First-principles data

compound; theory; remark; valence offset (film less substrate) [eV]; conduction offset (film less substrate) [eV]
Fdd2 Sr3P4(010) on P2/c GdTaO4(010); r2SCAN+rVV10 with HSE06 band edges; 4f levels left out; 4.43; 0.33
BaMoO4(101) covered by Ta3N5(001); r2SCAN+rVV10 with HSE06 band edges; -; 3.71; 0.42